Measurements on FeSe (P4/nmm) find a formation enthalpy of -75.3 kJ/mol (298 K). When tetragonal iron(II) selenide is calculated with r²SCAN+D3, the formation energy is -0.39 eV/atom. We ran MS2 on CoSb2O6 in P42/mnm and found that its formation energy is -1.41 eV/atom. When CrB-type scandium monosilicide is calculated with MACE-MPA-0 (a learned potential that was trained on PBE), at its own relaxed structure and not DFT's, the formation energy is -0.83 eV/atom. When LiF (Fm-3m) is measured, the formation enthalpy is -610 kJ/mol (298 K). When B1 lithium fluoride is calculated with rVV10, the formation energy is -3.11 eV/atom. We ran r²SCAN, corrected for spin-orbit coupling on half-Heusler CoZrSb in F4̄3m and found that its formation energy is -0.76 eV/atom. When Ca12Al14O33 (I-43d) is measured, the formation enthalpy is -19374 kJ/mol (298 K). When Ca₁₂Al₁₄O₃₃ (C12A7) in I4̄ is calculated with MS2, the formation energy is -3.12 eV/atom. When the barium yttrium indium selenide Ba₂YInSe₅ in Cmc2₁ is calculated with rVV10, the formation energy is -1.66 eV/atom. When Na₃Li(SO₄)₂·6H₂O in R3c is calculated with r²SCANh, the formation energy is -1.47 eV/atom.